crystal  case  method  remark  d(H–C) of the reacting pair at the TS [angstrom]  d(Ru–O) of the reacting pair at the TS [angstrom]  d(O–H) of the reacting pair at the TS [angstrom]  minimum reacting Ru-C separation at the transition state among 5 [angstrom]  maximum reacting Ru-C separation at the transition state among 5 [angstrom]
OH-terminated amorphous SiO2 (4.1 OH nm⁻²)  reaction O-H* + Ru(EtCp)2 → O-Ru(EtCp)* + EtCpH (Ru(EtCp)2 = bis(ethylcyclopentadienyl)ruthenium) at a full inhibitor layer of trimethoxy(phenyl)silane (bound by SiPh(OMe)3 + H* → SiC8H11O2* + CH4O; 2.1 per nm²), 1.45 nm² supercell  r2SCAN+rVV10  one patch of a glass that a learned potential made; the slab has a lower form  1.38  2.23  1.21  2.18  2.95